At the LDA level, hexagonal Ni₇AuIn₄ [P6̄m2, hexagonal] (remark: doubtful: it includes the strain energy of another functional's geometry) shows a formation enthalpy of 0.01 eV per atom.

At the rSCAN level, monoclinic Zn₂Ge₂Sb₃P [C2, monoclinic] (remark: doubtful: it includes the strain energy of another functional's geometry) shows a formation enthalpy of -0.08 eV per atom.

At the PET-OMAD-S (machine-learned potential) level, orthorhombic Sc₃Ga₂Al₃P₈ [Cmm2, orthorhombic] shows a formation enthalpy of -0.62 eV per atom.

According to LDA, rhombohedral CsNa₂Bi [R3m, rhombohedral] (remark: doubtful: it includes the strain energy of another functional's geometry) has a formation enthalpy of -0.38 eV per atom.

At the PBEsol level, an isolated sheet of Sc₂Sb₂STe₅ shows a formation enthalpy of -0.72 eV per atom.

At the PBEsol level, tetragonal Ti₄PtAl₅ [P4/mmm, tetragonal] shows a formation enthalpy of -0.53 eV per atom.

According to PET-MAD-S 1.6 (machine-learned potential), tetragonal PbInN [P4/nmm, tetragonal] (remark: doubtful: it includes the strain energy of another functional's geometry) has a formation enthalpy of 0.41 eV per atom.

At the PET-OMat-S (machine-learned potential) level, orthorhombic SrGe₄Se₄S [Immm, orthorhombic] shows a formation enthalpy of -0.54 eV per atom.

At the RPA@r2SCAN level, tetragonal Cs₂Ca₂PAs [P4mm, tetragonal] (remark: doubtful: it includes the strain energy of another functional's geometry) shows a formation enthalpy of -0.98 eV per atom.

According to PBEsol, tetragonal PbCd₄Se₅ [I4/mmm, tetragonal] has a formation enthalpy of -0.46 eV per atom.

According to r2SCAN+rVV10+SOC, orthorhombic Ag₃NbSe₂Te₂ [Fmm2, orthorhombic] has a formation enthalpy of -0.20 eV per atom.

According to PBE, hexagonal YMn₆Sn₄Ge₂ [P6/mmm, hexagonal] has a formation enthalpy of -0.21 eV per atom.